Computed values

| Formula | Theory | Remark | Result |
|---|---|---|---|
| a single Ta adatom on bare GaN(10-10) | r2SCAN+rVV10 | - | distance to the closest N atom at the transition state for the easiest surface hop 1.79 angstrom; perpendicular height at the transition state for the most favourable hop, referenced to the clean surface's highest atom 1.61 angstrom; q_Bader(TS), lowest-barrier hop 0.93 e; magnitude of the adatom's Hirshfeld magnetic moment (spin only) at the easiest hop's transition state 2.15 Bohr magnetons |
| isolated hafnium adatom supported on monolayer hexagonal BN | r2SCAN+rVV10 | - | distance to the closest N atom at the transition state for the easiest surface hop 2.38 angstrom; perpendicular height at the transition state for the most favourable hop, referenced to the clean surface's highest atom 2.40 angstrom; q_Bader(TS), lowest-barrier hop 0.35 e; magnitude of the adatom's Hirshfeld magnetic moment (spin only) at the easiest hop's transition state 1.45 Bohr magnetons |
| Pb/TiN(100) (single adatom, bare surface) | r2SCAN+rVV10 | the program warned about an electronic state | distance to the closest N atom at the energetically most favorable site 2.30 angstrom; height h at the preferred adsorption site, above the top atom of the clean surface 2.19 angstrom; Bader charge at the most stable site -0.19 e; absolute value of the Hirshfeld-projected spin moment on the adatom, most stable site 0.00 Bohr magnetons |
| Cr/AlN(101̄0) (single adatom, bare surface) | r2SCAN+rVV10 | - | distance to the closest N atom at the transition state for the easiest surface hop 1.90 angstrom; perpendicular height at the transition state for the most favourable hop, referenced to the clean surface's highest atom 1.77 angstrom; q_Bader(TS), lowest-barrier hop 0.41 e; magnitude of the adatom's Hirshfeld magnetic moment (spin only) at the easiest hop's transition state 4.14 Bohr magnetons |